Calculated properties

Task: estimate the WC result for Ge1 Si1 Ta4 V6 (space group P3̄m1, no. 164) (remark: doubtful: it includes the strain energy of another functional's geometry).
Answer: formation energy -0.31 eV/atom

Task: estimate the PET-OMAD-S+D3(BJ) (machine-learned potential) result for Cl5 Rb2 Sb1 Se1 (space group I4mm, no. 107).
Answer: formation energy -1.28 eV/atom